Computed values

Calculations on the band of the antisymmetric C-H stretch of CH3 bonded to N (the higher in wavenumber of 2 such; one mode per cell) at the reacting site after the step (O)2Hf(NEtMe)2* + H2O → (O)2Hf(NEtMe)(OH)* + HNEtMe (earlier: Hf(NEtMe)4 binds at O-H and loses NEtMe as HNEtMe, then the grafted group loses NEtMe as HNEtMe to another O-H) on amorphous SiO2 with 4.1 OH/nm² (in-plane cell area of 1.5 nm²) with r2SCAN+rVV10 (remark: one small patch, and a learned potential made the glass; the product may have lower forms) yield a mean bond distance of the stretching bonds of 1.094 Å and a longitudinal interatomic force constant (Cartesian IFC) of the bond of 29.5 eV/Å².